Simulation summary

When perovskite BaZrO₃ with 1 Sc substituting for Zr and 1 H interstitial per 8 formula units (most stable of the arrangements considered, mechanically free, symmetry Pm, pseudocubic a, b, c from shortest to longest) is calculated with DFT (LDA) (remark: the same calculation in PBEsol on the r2SCAN+rVV10 structure missed its lab check), the optical permittivity along a is 4.87, the optical permittivity along b is 4.81 and the optical permittivity along c is 4.93.

When RP-structured Ca₅Hf₄O₁₃ (Cmc2_1, fully optimized at zero pressure, axes referred to the Ruddlesden-Popper aristotype, a ≤ b) is calculated with DFT (LDA) (remark: the same calculation in PBEsol on the r2SCAN+rVV10 structure missed its lab check), the optical permittivity along a is 4.37, the optical permittivity along b is 4.37 and the optical permittivity along c is 4.28.

When perovskite BaZrO₃ with 1 In substituting for Zr and 1 H interstitial per 8 formula units (most stable of the arrangements considered, mechanically free, symmetry Pm, pseudocubic a, b, c from shortest to longest) is calculated with DFT (LDA) (remark: the same calculation in PBEsol on the r2SCAN+rVV10 structure missed its lab check), the optical permittivity along a is 4.81, the optical permittivity along b is 4.77 and the optical permittivity along c is 4.88.

When rock-salt SrO with 8 Ba for Sr in 16 formula units (one quasi-random cell, stress-free, space group P1, pseudocubic axes a ≤ b ≤ c) is calculated with DFT (LDA) (remark: the same calculation in PBEsol on the r2SCAN+rVV10 structure missed its lab check), the optical permittivity along a is 4.12, the optical permittivity along b is 4.12 and the optical permittivity along c is 4.12.

We ran DFT (PBEsol) on V-substituted TiO₂ (rutile phase, 4 V replacing Ti, 1 Ti vacancy, 16 f.u. cell) (energetically most favorable arrangement found, stress-free (C2), referred to the ideal rutile cell with a ≤ b) (remark: the same calculation in PBEsol on the r2SCAN+rVV10 structure missed its lab check) and found that its optical permittivity along a is 7.45, its optical permittivity along b is 7.45 and its optical permittivity along c is 8.20.

We ran DFT (LDA) on rutile TiO₂ with 1 Lu_Ti and 1 H_i per 16-f.u. cell (energetically most favorable arrangement found, stress-free (P1), referred to the ideal rutile cell with a ≤ b) (remark: the same calculation in PBEsol on the r2SCAN+rVV10 structure missed its lab check; the rutile cell can't hold a distortion that may lower it) and found that its optical permittivity along a is 6.93, its optical permittivity along b is 7.00 and its optical permittivity along c is 8.18.

When rock-salt MgO with 8 Zn for Mg in 16 formula units (one quasi-random cell, stress-free, space group P1, pseudocubic axes a ≤ b ≤ c) is calculated with PBEsol on r2SCAN+rVV10 geometries (remark: this method missed its lab check), the optical permittivity along a is 4.12, the optical permittivity along b is 4.12 and the optical permittivity along c is 4.12.

We ran DFT (PBEsol) on perovskite CaTiO3 with 1 Mg for Ti and 1 W for Ti in 8 formula units (lowest arrangement found, stress-free, space group P1, pseudocubic axes a ≤ b ≤ c) (remark: the same calculation in PBEsol on the r2SCAN+rVV10 structure missed its lab check) and found that its optical permittivity along a is 5.72, its optical permittivity along b is 5.77 and its optical permittivity along c is 5.68.